DFT results

## Ni<sub>2</sub>Cu<sub>4</sub>Al in R3m, ε<sub>biax</sub> = -2.4% in the (0001) plane
OFR2 results
theoretical VBM–CBM gap: 0.00 eV

## Sc<sub>9</sub>Al<sub>3</sub>SO<sub>2</sub> in P-3m1
r2SCAN results
density of states N(E) averaged over approximately E<sub>F</sub> ± 0.4 eV: 0.693 states/eV per atom

## RbKLi2Cd2Te4 in C222
HSE06 results
theoretical smallest direct gap: 2.231 eV
harmonic average of the effective mass of holes over crystal directions: 0.527 m₀
G<sub>Hill</sub>: 8.00 GPa
isotropic Young's modulus in the Voigt–Reuss–Hill (VRH) scheme: 21.01 GPa
Poisson's ratio ν<sub>H</sub> in the Hill approximation: 0.314
longitudinal sound velocity v<sub>l</sub> (polycrystalline): 2.562 km/s

## MnGeSb<sub>2</sub>O<sub>8</sub> in Cmmm
PBEsol results
remark: not the ground state
V/N: 11.1 Å^3/atom

## SrBaNb<sub>2</sub>O<sub>6</sub> in P4/mmm
SevenNet-l3i5 (machine-learned potential) results
V/N: 14.0 Å^3/atom

## Lu<sub>3</sub>SbO<sub>3</sub> in C2/m
PBEsol results
V/N: 17.0 Å^3/atom

## Zn<sub>2</sub>AlPN<sub>4</sub> in I-4
PBEsol results
remark: without LO-TO splitting
highest-frequency Γ mode without LO–TO splitting: 880 cm^-1

## Ge<sub>2</sub>SeTe, 2D form, ε<sub>xx</sub> = +3%, other strain components zero, x ∥ shortest lattice vector
GW (G0W0 from r²SCAN) results
theoretical VBM–CBM gap: 1.19 eV